Computed values

- Ir(111) (clean surface), surface Ir atom (bonded to 9 Ir, and to N and Ti of the adsorbate; 0.2 Å above the adsorbate-free surface's top heavy atom; one of 2 alike) beside the adsorbed product of the step Ti(NMe2)4 → Ti(NMe2)3* + NMe2*, adsorbed at a surface density of 0.98 × 10¹⁴ per cm²: PBEsol ΔSCF on r2SCAN+rVV10 geometries (remark: its lab check passed, but had no case like this; the product may have lower forms) Ir 4f7/2 BE (vs. EF, one-point calibration to experiment) 60.71 eV, binding energy offset of the iridium 4f7/2 photoemission peak from the substrate's own peak -0.10 eV